DFT results

formula  symmetry  case  method  nearest-neighbor distance of Mn at the dislocation core, charge state +1 [Å]  net atomic charge of Mn at the dislocation core from Löwdin population analysis, charge state +1 [e]  Hirshfeld-projected atomic moment of manganese at the dislocation core for defect charge +1 [Bohr magnetons]  separation between the most favourable binding site and the centre of the dislocation core in charge state +1 [Å]  excess Voronoi volume, in the undecorated dislocation core, of the lowest-energy site for defect charge +1 [%]
AlAs  F-43m  Mn substituting for Al at the Al core of a 90° Shockley partial, Burgers vector 1/6⟨112⟩, line along ⟨110⟩, glide plane (111), core structure: glide set, with the double-period reconstruction, one defect per 16.1 Å of line  r2SCAN meta-GGA  2.49  1.09  4.35  1.0  2.3